First-principles data

We ran PBEsol ΔSCF on r2SCAN+rVV10 geometries on a surface Zn atom (bonded to 3 F and O, and to Cl of the adsorbate; 1.3 Å below the adsorbate-free surface's top heavy atom) beside intact adsorbed MoO2Cl2 on wurtzite ZnO(101̄0) bearing 11.9 F per nm² after fluorination (0.75 nm⁻² coverage) (remark: its lab check passed, but had no case like this; the surface is metastable, as it has a lower form; partly dissociated, with a bond stretched by over 18%; at best metastable, as a reacted form is lower; a bond of the surface opens) and found that its XPS chemical shift of Zn 2p3/2 from the substrate component is 0.28 eV.